Simulation summary

Compound; System; Method; Ionization energy [eV]
BiSbTe3; sheet; PBEsol; 5.13